Crystal  Case  Functional  Remark  Flat-lying to heaped or upright conversion energy [eV]
Sn5 supported on trimethylsilylated α-cristobalite SiO2(101) with OSiMe3 and OH surface densities of 2.4 and 2.4 nm⁻², respectively  unreacted adsorbed state  r2SCAN+rVV10  this method missed its lab check; may include a change of the surface itself; the flat form isn't level  -0.66
a 2-atom Mg cluster on bare β-Si3N4(0001)  unreacted with the surface  HSE06+D3(BJ)//r2SCAN+rVV10  the same calculation in r2SCAN+rVV10 missed its lab check; the surface is metastable, as it has a lower form  3.31
Pt4 cluster adsorbed on clean RuAl(110)  unreacted adsorbed state  DFT (PBEsol)  the same calculation in r2SCAN+rVV10 missed its lab check; a larger cell may hold a lower, longer shape  1.43
Cu_4/m-WO3(001) (clean surface)  unreacted adsorbed state  DFT (PBEsol)  the same calculation in r2SCAN+rVV10 missed its lab check; the flat form isn't level  0.06
6-atom rhenium cluster supported on monolayer PtSe2 in the 1T phase  unreacted adsorbed state  r2SCAN+rVV10  this method missed its lab check; rests on an intact structure that is metastable against reacting with the surface  -3.44
Fe6 cluster adsorbed on clean RuO2(110)  unreacted adsorbed state  DFT (PBEsol)  the same calculation in r2SCAN+rVV10 missed its lab check; rests on an intact structure that is metastable against reacting with the surface; the slab's magnetism may be an artefact  0.25
a 6-atom Nb cluster on bare Ge(100), with buckled dimers (p(2×2))  unreacted with the surface  HSE06+D3(BJ)//r2SCAN+rVV10  the same calculation in r2SCAN+rVV10 missed its lab check; an atom lies within the surface; may include a change of the surface itself; a larger cell may hold a lower, longer shape; rests on an intact structure that is metastable against reacting with the surface; the flat form isn't level  -0.87
Nb cluster with 6 atoms on Rh(111)  unreacted adsorbed state  r2SCAN+rVV10  this method missed its lab check; the program warned about an electronic state; the slab's magnetism may be an artefact  1.19